Computed values

rev-vdW-DF2//r²SCAN+rVV10 gives the reaction SiMe3(NMe2) → SiMe3* + NMe2* (opening one of the surface's Si-N bonds; SiMe3(NMe2) = (dimethylamino)trimethylsilane) on amorphous Si3N4 with 4.3 F and 4.3 NH per nm² (1.16 nm² cell) (remark: r2SCAN+rVV10 missed its lab check on barriers; its edge-sharing tetrahedra may be unusually reactive; one patch of a glass that a learned potential made; the saddle covers only part of the step; the slab has a lower form) an activation barrier relative to the adsorbed state of 0.97 eV and a saddle-point energy relative to the isolated reactants of 0.27 eV.
RPBE//r²SCAN+rVV10 predicts that the etch step (*NH)(*O)2SiF + HF(g) + NH3(g) → (*NH)(*O)SiF2 + *OH + NH3(g) (HF breaking the Si-O back bond, with NH3 as the proton's relay; NH in place of one of the site's O neighbours) on SiO₂(101) surface in the α-cristobalite phase with a silanol number of 4.9 OH/nm² (single silanols) (simulation box with 1.63 nm² in-plane area) (remark: r2SCAN+rVV10 missed its lab check on barriers; a barrierless path may exist; a lower adsorbed state, with the proton already passed, may exist; the saddle may be that of another motion) has an E_a (from the adsorbed state) of 1.26 eV.